Calculations on Sn3CdS4 (space group Pm-3m) (fixed Sn3ZnS4 cell) with r2SCAN meta-GGA yield a density of states within about 0.2 eV of the Fermi level of 0.134 states/eV per atom, a shear modulus (Hill average) of 32.59 GPa, a Young's modulus (Hill average) of 85.35 GPa, an elastic constant C11 of 169.5 GPa, an elastic constant C12 of 27.17 GPa and an elastic constant C44 of 18.13 GPa.

With DFT-LDA, we obtain for FePdS2 (space group P-6m2) (under 8 GPa pressure) a density of states within about 0.2 eV of the Fermi level of 0.808 states/eV per atom.

With SG4, we obtain for Pd5CuAg4 (space group P4/mmm) a density of states within about 0.2 eV of the Fermi level of 0.547 states/eV per atom.

Calculations on Ti5Se4 (space group I4/m) (under 2.5 GPa pressure) with HSE12 yield a density of states within about 0.2 eV of the Fermi level of 0.472 states/eV per atom.

Calculations on NaCl-type GaTe (under 6 GPa pressure) with HSE06 hybrid DFT yield a density of states within about 0.2 eV of the Fermi level of 0.342 states/eV per atom and a mean Fermi velocity of 12.98 10⁵ m/s.

Calculations on K2AlF6 (space group P-3m1) with r2SCAN meta-GGA yield a density of states within about 0.2 eV of the Fermi level of 1.419 states/eV per atom.

With GFN1-xTB (tight binding), we obtain for Zr3Se2 (space group I4/mmm) (under 3 GPa pressure) a density of states within about 0.2 eV of the Fermi level of 2.945 states/eV per atom.

Calculations on FePd6Co (space group P4/mmm) with PBEsol+SOC yield a density of states within about 0.2 eV of the Fermi level of 1.315 states/eV per atom, a largest spin moment on one atom of 3.193 μB and a largest orbital moment on one atom, in size of 0.150 μB.

Calculations on Ru (space group Pm-3n) with r2SCAN meta-GGA yield a density of states within about 0.2 eV of the Fermi level of 1.285 states/eV per atom.

With HISS, we obtain for Pd3S (space group Cmcm) (+3% uniaxial strain along [100], other dimensions held) a density of states within about 0.2 eV of the Fermi level of 0.187 states/eV per atom.

With AM05, we obtain for Mo3Sb (space group Pm-3n) ((001) in-plane biaxial strain of +3%, no out-of-plane cell relaxation) a density of states within about 0.2 eV of the Fermi level of 0.761 states/eV per atom.

With r2SCAN meta-GGA, we obtain for BaNbS3 (space group Pm-3m) (+1.5% biaxial strain in the (001) plane, other dimensions held) a density of states within about 0.2 eV of the Fermi level of 0.292 states/eV per atom, an energy relative to the unstrained cell of 6.459 meV/atom and a mean in-plane stress, positive in tension of 2.883 GPa.

With DFT (PBEsol), we obtain for Ti2Cu3 (space group Cmcm) (+1.5% shear strain between [001] and [100]) a density of states within about 0.2 eV of the Fermi level of 0.730 states/eV per atom, a spin polarisation near the Fermi level of -8.92 %, a largest spin moment on one atom of 0.291 μB, an energy relative to the unstrained cell of 0.687 meV/atom and a shear stress of 1.083 GPa.

Calculations on Ba2NiAg3Si2 (space group P3m1) (under 4 GPa pressure) with r2SCAN-L yield a density of states within about 0.2 eV of the Fermi level of 0.436 states/eV per atom.

Calculations on PtTaNbTe6 (space group Cm) (+1.5% equibiaxial strain in (001)) with r2SCAN+rVV10 yield a density of states within about 0.2 eV of the Fermi level of 0.248 states/eV per atom, an energy relative to the unstrained cell of 2.653 meV/atom and a mean in-plane stress, positive in tension of 1.020 GPa.

Calculations on IrGe (space group Pnma) with AM05 yield a density of states within about 0.2 eV of the Fermi level of 0.546 states/eV per atom.

With r2SCAN meta-GGA, we obtain for Ti2SC (space group P63/mmc) a density of states within about 0.2 eV of the Fermi level of 0.262 states/eV per atom.

Calculations on TiVN2 (space group R-3m) with DFT-LDA yield a density of states within about 0.2 eV of the Fermi level of 0.583 states/eV per atom.

Calculations on BaSbAs2 (space group C2/m) (sheared by +4.5% between the [010] and [100] axes) with DFT (PBEsol) yield a density of states within about 0.2 eV of the Fermi level of 0.142 states/eV per atom, an energy relative to the unstrained cell of 5.098 meV/atom and a shear stress of 1.259 GPa.

With LAK, we obtain for ScZrP2 (space group R-3m) a density of states within about 0.2 eV of the Fermi level of 0.366 states/eV per atom and a mean Fermi velocity of 6.526 10⁵ m/s.

Calculations on Nb3Ru4Ag (space group I4/mmm) with r2SCAN meta-GGA yield a density of states within about 0.2 eV of the Fermi level of 0.335 states/eV per atom.

Calculations on Au2PbSb (space group P4/mmm) with optB88-vdW yield a density of states within about 0.2 eV of the Fermi level of 0.459 states/eV per atom, a mean Fermi velocity of 10.68 10⁵ m/s, an elastic constant C11 of 92.12 GPa, an elastic constant C12 of 87.19 GPa, an elastic constant C13 of 32.88 GPa and an elastic constant C33 of 154.8 GPa.

Calculations on K2TiFCl4 (space group P4/mmm) with DFT-LDA yield a density of states within about 0.2 eV of the Fermi level of 0.615 states/eV per atom, a spin polarisation near the Fermi level of 99.99 % and a largest spin moment on one atom of 0.665 μB.

Calculations on BaRu2SnO6 (space group P4/mmm) with r2SCAN+rVV10 yield a density of states within about 0.2 eV of the Fermi level of 0.283 states/eV per atom, a spin polarisation near the Fermi level of -43.75 % and a largest spin moment on one atom of 1.484 μB.

Calculations on Hf3Sn (space group Pm-3n) with SG4 yield a density of states within about 0.2 eV of the Fermi level of 1.177 states/eV per atom.

With HSE03, we obtain for delta-WN (sheared by +2.25% between the [0001] and [1-100] axes) a density of states within about 0.2 eV of the Fermi level of 0.452 states/eV per atom, a mean Fermi velocity of 7.870 10⁵ m/s, an energy relative to the unstrained cell of 2.121 meV/atom and a shear stress of 3.119 GPa.

With DFT (PBEsol), we obtain for ZrIr2Co (space group P4/mmm) (remark: doubtful: the average over energy may be far from the value at the Fermi level itself, and can even change the other way) a density of states within about 0.2 eV of the Fermi level of 0.909 states/eV per atom.

With PBEsol+SOC, we obtain for CrTiSiC3 (space group P3m1) (on the lattice of WTiSiC3) a density of states within about 0.2 eV of the Fermi level of 0.390 states/eV per atom, a largest spin moment on one atom of 1.898 μB and a largest orbital moment on one atom, in size of 0.019 μB.

With HSEsol, we obtain for Ca2Zn4AlGa3 (space group C222) (fixed Ca2Zn4AlSn3 cell) a density of states within about 0.2 eV of the Fermi level of 0.341 states/eV per atom.

Calculations on WPd3Rh5 (space group Imm2) with HSEsol yield a density of states within about 0.2 eV of the Fermi level of 0.664 states/eV per atom.

Calculations on Ta3W2Mo3 (space group Pmmm) with MN15-L yield a density of states within about 0.2 eV of the Fermi level of 0.491 states/eV per atom.

With DFT (PBEsol), we obtain for ZrPo (space group P6_3/mmc) a density of states within about 0.2 eV of the Fermi level of 0.329 states/eV per atom.